[GGA-PBEsol] Mg3Mn2O5 (magnesium manganese oxide) (C2/m), Mn_Mg^0 (site 1 of 2), 30-atom supercell (remark: not the ground state; doubtful: the moment doesn't fit the electron count, so bands are partly filled on this k-mesh): M_tot per cell = 34.43 μ_B, largest on-site spin moment = 4.380 μ_B
[HSE06 hybrid DFT] B2NP (R3m), (11-20) face, thickness t = 5.8 Å: electron affinity (EA) = 3.85 eV
[DFT-LDA] Ge2SiN4 (P21/m), (010) surface, 7.5 Å film: surface energy σ = 2.60 J/m^2
[GGA-PBEsol] B1 strontium sulfide, (001) face, thickness t = 8.9 Å: ionization potential (IP) = 4.52 eV
[GGA-PBEsol] MoFeAl6 intermetallic (C2/m), (010) face, thickness t = 7.3 Å (remark: doubtful): surface energy σ = 1.80 J/m^2
[GGA-PBEsol] TiGeSi (Fdd2), (110) face, thickness t = 4.2 Å: avg. NN distance r_NN = 2.527 Å, film thickness (nucleus to nucleus) = 3.076 Å, minimum atomic pair distance r_min = 2.510 Å
[PBE+D3(BJ)] NbWS4 (niobium tungsten sulfide) (P-6m2), Li_i^0, 24-atom supercell (remark: doubtful): N(E) within ~0.4 eV of E_F = 0.284 states/eV per atom
[GGA-PBEsol] Ca2ZnGe3H2 (Pm), Rb substituting for Ca (site 1 of 2), 1 in 8: N(E) within ~0.4 eV of E_F = 0.114 states/eV per atom
[GGA-PBE] Mn2Ru3 intermetallic (Immm), (001) face, thickness t = 6.6 Å (remark: not the ground state): net spin moment = 0.67 Bohr magnetons per atom
[MACE-MPA-0 (machine-learned potential)] HfThSi2O8 (I-4m2): bulk modulus K = 173 GPa
[PET-OMat-S (machine-learned potential)] Ni2Al5 intermetallic (R-3m): c44 = 49.31 GPa, Poisson's ratio (Hill) = 0.316, longitudinal sound velocity v_l (polycrystalline) = 6.361 km s⁻¹, S-wave velocity of the polycrystalline material = 3.297 km s⁻¹, θ_D from the mean sound velocity = 454.0 K
[GGA-PBE] NbW2 intermetallic (Fmmm), (010) face, thickness t = 6.8 Å: surface energy σ = 3.02 J/m^2
[RPBE] Si2GeO6 (C2): cell volume per atom = 14.3 Å^3/atom
[WC] L10 FePt (P4/mmm), (101) surface, 17.5 Å film: N(E) within ~0.2 eV of E_F = 0.766 states/eV per atom, spin polarization near the Fermi level = -45.27 %, largest on-site spin moment = 2.998 μ_B
[rev-vdW-DF2] Os (P63/mmc), (10-10) surface, 11.8 Å film: N(E) within ~0.2 eV of E_F = 0.865 states/eV per atom
[GGA-PBEsol] HfSnS4 (hafnium tin sulfide) (Imma), Al_Sn, 1 out of 4: substitution energy = -0.82 eV
[r2SCAN meta-GGA] hafnium ditelluride (P-3m1), sheet, 4L: work function = 4.85 eV
[SevenNet-l3i5 (machine-learned potential)] TaNbB2 (tantalum niobium boride) (Amm2): bulk modulus K = 259 GPa
[GGA-PBEsol] Bi2InSbS2Te4, Pb substituting for Bi (site 2 of 2) in a sheet, 1 in 4 (remark: doubtful: the moment doesn't fit the electron count, so bands are partly filled on this k-mesh): theoretical largest E_g near the Fermi energy = 0.546 eV, theoretical E_gap (HOMO-LUMO) = 0.000 eV
[HSE06@PBE] RbLiF2 (rubidium lithium fluoride) (C2/c), (001) face, thickness t = 3.9 Å: theoretical minimum direct energy gap = 6.981 eV
[MACE-MPA-0 (machine-learned potential)] Co2NiCu2 intermetallic (Immm): cell volume per atom = 11.3 Å^3/atom
[PBEsol+D3(BJ)] CuGaOS (P3m1), (11-20) face, thickness t = 3.5 Å (remark: doubtful: it includes the strain energy of another functional's geometry): surface energy σ = 0.63 J/m^2
[RPBE] gallium phosphide, (110) face, thickness t = 7.7 Å: surface energy σ = 0.61 J/m^2; vs experiment: surface energy = 0.94 J/m² ((110) face, fracture energy, fracture experiments)
[MACE-MPA-0 (machine-learned potential)] HfZr3O8 (hafnium zirconium oxide) (C222): bulk modulus K = 156 GPa